{"compound": "Si–N bond-breaking reaction between H3PO4 and Si(NHSiH3)2(OH)-NHSiH3 (silicon nitride in the cluster approximation) under aqueous conditions", "system": "3 further explicit waters, etchant at 1 mol/L, associative path", "method": "r²SCAN-D4/SMD//B3LYP-D4", "remark": "this method missed its lab check; the change with temperature is unreliable; the vibrations don't confirm a saddle; ωB97M-V's Si-N barriers are far below those from measured etch rates", "decadic logarithm of the Eyring–Polanyi rate per bond in s⁻¹ at 80 °C with etchant at 1 mol dm⁻³": 4.9, "decadic logarithm of the Eyring–Polanyi rate per bond in s⁻¹ at 160 °C with etchant at 1 mol dm⁻³": 4.3}
{"compound": "bare (0001)-oriented cobalt surface", "system": "ordered monolayer of the carboxylic acid C3H6O2 (R-COOH → RCOO* + ½ H2, R = ethyl)", "method": "rev-vdW-DF2", "remark": "this kind of calculation missed its lab check", "grafting density σ with minimum energy per molecule (σ = 3.81, 4.76 or 5.44) [molecules/nm²]": 4.76}
{"compound": "Ge-H cleavage by OH⁻(aq) in Ge(OH)3-H", "system": "3 further explicit waters, etchant at 1 mol/L, associative path", "method": "ωB97M-V/C-PCM//B3LYP-D4", "remark": "this method missed its lab check; ωB97M-V's barriers for Ge and SiGe are far above those from measured etch rates", "overall free-energy barrier ΔG‡ (25 °C, largest climb from the reactants or any earlier minimum) [kJ/mol]": 85.0, "decadic logarithm of the Eyring–Polanyi rate per bond in s⁻¹ at 25 °C with etchant at 1 mol dm⁻³": -2.1}
{"compound": "bare CoSi2(111), ending in a Si-Co-Si trilayer", "system": "O atom (bonded to C and Si, and to Si of the surface) of intact adsorbed SiMe3(OMe), coverage 0.91 per nm²", "method": "r²SCAN ΔSCF on r²SCAN+rVV10 geometries", "remark": "its lab check passed, but had no case like this", "O 1s binding energy (referenced to the Fermi level, calibrated to one measured line) [eV]": 533.12}